First-principles data

1. SiH3OC(CF3)(CHC(CF3)(O)) adsorbed on Rh(211): rev-vdW-DF2 (remark: some starts fell apart, so it may be short-lived) d(O_ads–Rh_surf), shortest 2.06 angstrom, d(C_ads–Rh_surf), shortest 2.15 angstrom, longest O-C bond length in the adsorbate 1.36 angstrom, d_max(C-C) within the adsorbate 1.53 angstrom, internal O-Si bond length of the adsorbate 1.69 angstrom, internal Si-H bond length of the adsorbate 1.49 angstrom